DFT results

crystal  space group  measured  theory  remark  result
rhombohedral lead magnesium oxide (PbMgO3)  R3c, No. 161  -  PBEsol  -  full-QHA αV/3 at 300 K (PBEsol) 9.3 ×10⁻⁶ K⁻¹; magnitude ratio of negative to positive mode contributions to the CTE at 300 K (PBEsol) 0.0 %
TlIO3  R3m  -  r2SCANh  -  calculated electronic band gap 3.88 eV
monoclinic calcium manganese oxide (CaMn2O4)  P21/m, No. 11  -  r2SCAN+U+rVV10  -  calculated direct band gap 2.09 eV
rhombohedral Sb2SnTe4  R-3m, No. 166  -  evGW0 from PBE  -  minimum direct band gap (evGW0) 0.42 eV
monoclinic cesium chromium sulfide (Cs2Cr7S8)  C2/m, No. 12  -  r2SCAN  -  magnetic moment 0.71 μB/atom
tetragonal barium iron oxide (BaFe2O4)  I-4, No. 82  BaFe2O4 (hexagonal, P63/mmc): density = 4.78 g/cm³ (298 K, X-ray)  r2SCAN+U  -  ρ 4.30 g/cm³; formation energy ΔEcp relative to the most competing phases 60 meV/atom
orthorhombic Ba-Nd-Zn compound Ba2NdZn6  Imma, No. 74  -  r2SCAN  4f moments left out  magnetic moment 0.00 μB/atom
tetragonal Au-In compound Au3In  I4/mmm, No. 139  -  r2SCAN  -  bulk modulus B 128 GPa
tetragonal Ba2BrLuO3  P4/nmm, No. 129  -  an optimally tuned hybrid (PBE-based)  -  optimally tuned short-range exact-exchange fraction 24.7 %; spread Ω of the Wannier function used in the optimal tuning 1.59 Å²
monoclinic sodium nickel aluminum oxide (Na3Ni2AlO6)  C2/m, No. 12  -  r2SCANh  -  energy gap at the r²SCANh level 1.67 eV; Eg,dir − Eg (r2SCANh) 0.12 eV
tetragonal C4FeHgN4S4  I-4, No. 82  -  r2SCAN  -  degree of spin polarisation of a current flowing in the best direction 0.0 %; maximum altermagnetic spin splitting 0.00 eV; average AM spin splitting 0.000 eV
rhombohedral BCoO3  R-3c, No. 167  -  r2SCAN  -  ρ 5.01 g/cm³; formation energy ΔEcp relative to the most competing phases 42 meV/atom; cohesive energy 5.78 eV atom⁻¹